DFT results

With r²SCAN+rVV10, we obtain for Im-3m Li(100) on I-42m NiSi3P4(102) (remark: this method failed a lab check: work of separation) a work of separation of 1.86 J/m².

Calculations on P-3m1 Cs2PtC2(10-10) on F-43m ZnS(110) with r²SCAN+rVV10 yield a work of separation of 0.217 J/m², a shortest distance across of 3.56 Å and an interface dipole of -0.941 eV.

Calculations on the IrGe(101)/beryllium oxide (10-10) interface with r²SCAN+rVV10 yield a shortest distance across of 2.00 Å and an interface dipole of 1.03 eV.

With r2SCAN, we obtain for Ga2Pt4Ca (I4/mmm) a formation energy of -0.67 eV/atom.